MgIn2Po4 [I-42m], (101) surface, 11.4 Å film by r²SCAN → ionization energy 5.1 eV
MnTeMoO₆, freestanding sheet by r²SCAN+rVV10 → ionization energy 6.4 eV
ScAgF4 [P21/c], (010) surface, 7.8 Å film by GGA-PBEsol → ionization energy 6.5 eV
AgZn2GaS4 [I-42m], (100) surface, 5.5 Å film by r²SCAN → ionization energy 6.3 eV
Pb₄CdS₅(100) slab [Immm], thickness t = 4.1 Å by vdW-DF2 (remark: doubtful: the cells may differ in a second way, such as a distortion that only some of them made, so their differences needn't come from the stated change) → ionization energy 5.2 eV
K₄ThO₄(010) slab [C2/m], thickness t = 3.7 Å by HSEsol+SOC → ionization energy 3.2 eV
Ba₂PbF₆(001) slab [Immm], thickness t = 12.8 Å by PBEsol+D3(BJ) → ionization energy 5.3 eV
K2PtSb2 [Cmcm], (100) surface, 6.9 Å film by HSE → ionization energy 3.1 eV
RbCrVCl6, (11-20) film, about 9 Å thick, with I for the outermost Cl by HSE12s → ionization energy 6.6 eV
Na₂CN₂(100) slab [C2/m], thickness t = 9.5 Å by SOGGA → ionization energy 4.0 eV
Tl2TeCl2Br4 [C2/m], (110) surface, 11.9 Å film by GGA-PBEsol → ionization energy 6.5 eV
Th₂N₂S(11-20) slab [P-3m1], thickness t = 12.0 Å by r²SCAN → ionization energy 3.7 eV
ScTeI, freestanding sheet by r²SCAN+rVV10 → ionization energy 5.5 eV
Sr₂SnS₃(110) slab [C2/c], thickness t = 10.8 Å by HISS → ionization energy 4.6 eV
MgCd₂SSe₂(11-20) slab [P3m1], thickness t = 3.9 Å by r²SCAN → ionization energy 6.1 eV
tetragonal rutile SnO₂(101) slab, thickness t = 10.7 Å by HSE12 → ionization energy 8.7 eV; vs expt.: SnO2 (P42/mnm): ionisation energy = 8.6 eV
YGaI4 [C2/m], sheet, 3 layers by DFT-LDA → ionization energy 5.4 eV
RbICl(100) slab [P-1], thickness t = 18.3 Å by r²SCAN → ionization energy 5.6 eV
ordered CdS₀.₈Te₀.₂(100) slab [I-4m2], thickness t = 8.5 Å by r²SCAN → ionization energy 5.5 eV
Ba₂PI(11-20) slab [R-3m], thickness t = 9.4 Å by HSE12+SOC → ionization energy 3.5 eV
SrCuBi(11-20) slab [P-6m2], thickness t = 13.6 Å by r²SCAN → ionization energy 3.4 eV
ordered In₀.₇₅Ga₀.₂₅Te₀.₂₅Se₀.₇₅, freestanding sheet by PBEsol+D3(BJ) (remark: doubtful) → ionization energy 5.7 eV
BaZnBiSb(100) slab [I4/mmm], thickness t = 4.5 Å by GGA-PBEsol → ionization energy 4.2 eV
ordered Hg₀.₂Zn₀.₈S₀.₈Se₀.₂(100) slab [Imm2], thickness t = 7.8 Å by GGA-PBEsol → ionization energy 5.7 eV